Formula	Case	Theory	Remark	EB(Mo 3d5/2) (EF = 0, calibrated to one experimental line) [eV]	Mo 3d5/2 core-level shift with respect to the substrate line [eV]	Initial-state component of the Mo 3d5/2 binding energy shift with respect to the substrate line [eV]	Core-hole screening contribution to the Mo 3d5/2 BE shift relative to the substrate signal [eV]
O(2×1)/Mo(110) with threefold-hollow adsorption at θ_O = 0.5	surface Mo atom (bonded to O and 10 Mo, and to O of the adsorbate; 1.1 Å below the adsorbate-free surface's top heavy atom) beside reacted HCOOH (split into CHO2 (on Mo) and H (on O)), surface coverage 0.89 nm⁻²	r²SCAN ΔSCF on r²SCAN+rVV10 geometries	other products may be lower	228.29	0.39	0.49	-0.10